First-principles data

perovskite BaTiO3 with 2 Er for Ti and 1 O vacancy in 8 formula units, lowest arrangement found, stress-free, space group P1, pseudocubic axes a ≤ b ≤ c by PBEsol (remark: not checked against measurements) => unit-cell dimension a 4.072 Å, b 4.075 Å, lattice parameter c 4.101 Å, volume per formula unit 68.06 Å3, average bond angle at the anions bridging octahedra 170.1 deg, maximum deviation of the cell angles from 90° 0.2 deg
HfO₂ (polar orthorhombic, No. 29) doped with Sc and Mo on 12.5% and 6.25% of the cation sites respectively, no applied stress, one SQS realization with cell contents Hf₂₆Sc₄Mo₂O₆₄ by PBEsol (remark: not checked against measurements) => a-axis length 5.233 Å, lattice parameter b 5.004 Å, lattice constant c 5.033 Å
polar orthorhombic (Pca21) Hf0.5Zr0.5O2 with La on 9.38% of the cation sites and V on 9.38% of the cation sites, stress-free, one quasi-random Hf13Zr13La3V3O64 cell by PBEsol (remark: not checked against measurements; the polar phase is strongly distorted) => a-axis length 5.370 Å, lattice parameter b 5.063 Å, lattice constant c 5.107 Å
ZB GaN containing 12.5% magnesium and 12.5% germanium (cation basis), no applied stress, one SQS realization with cell contents Ga₃₆Mg₆Ge₆N₄₈ by r²SCAN (remark: not checked against measurements) => a-axis length 4.514 Å
anatase-type TiO₂ with Ti-site co-doping by 1 Y and 1 P per 16 formula units, lowest-energy configuration found, zero stress, space group Pm, axes of the ideal anatase cell with a ≤ b by LDA (remark: not checked against measurements) => unit-cell dimension a 3.680 Å, b 3.814 Å, lattice parameter c 9.706 Å, volume per formula unit 34.05 Å3, maximum deviation of the cell angles from 90° 0.1 deg
layered hexagonal AlN co-doped with 12.5 cat% Zn and 12.5 cat% Ge, held flat, no applied stress, one SQS realization with cell contents Al₃₆Zn₆Ge₆N₄₈ by r²SCAN (remark: not checked against measurements) => a-axis length 3.305 Å, lattice constant c 4.267 Å
polar orthorhombic (Pca21) HfO2 with Ho on 6.25% of the cation sites and compensating vacancies on 1.56% of the O sites, stress-free, one quasi-random Hf30Ho2O63 cell by HSE06 (remark: not checked against measurements) => a-axis length 5.260 Å, lattice parameter b 5.050 Å, lattice constant c 5.091 Å
rock-salt AlN co-doped with 12.5 at.% Li and 12.5 at.% P (cation basis), no applied stress, one SQS realization with cell contents Al₃₆Li₆P₆N₄₈ by r2SCAN+rVV10 (remark: not checked against measurements) => a-axis length 4.032 Å
perovskite BaTiO3 with 2 Ca for Ba and 2 Zr for Ti in 8 formula units, one quasi-random cell, stress-free, space group Cm, pseudocubic axes a ≤ b ≤ c by LDA (remark: not checked against measurements) => unit-cell dimension a 3.945 Å, b 3.945 Å, lattice parameter c 4.055 Å, volume per formula unit 63.12 Å3, average bond angle at the anions bridging octahedra 169.7 deg, maximum deviation of the cell angles from 90° 0.2 deg
ZrO₂ (polar orthorhombic, No. 29) doped with Y and Mo on 6.25% and 3.12% of the cation sites respectively, no applied stress, one SQS realization with cell contents Zr₂₉Y₂MoO₆₄ by PBEsol (remark: not checked against measurements) => a-axis length 5.267 Å, lattice parameter b 5.063 Å, lattice constant c 5.084 Å
rutile TiO₂ with 1 Ti replaced by La and 1 interstitial lithium in a supercell of 16 formula units, lowest-energy configuration found, relaxed to zero stress, space group P1, parent rutile axes with a ≤ b by r2SCAN+rVV10 (remark: not checked against measurements; the rutile cell is partly reconstructed; the rutile cell can't hold a distortion that may lower it) => unit-cell dimension a 4.634 Å, b 4.684 Å, lattice parameter c 3.004 Å, volume per formula unit 32.60 Å3, maximum deviation of the cell angles from 90° 0.9 deg
wurtzite GaN with Zn on 37.5% of the cation sites and W on 12.5% of the cation sites, stress-free, one quasi-random Ga24Zn18W6N48 cell by LDA (remark: not checked against measurements) => a-axis length 3.208 Å, lattice constant c 5.188 Å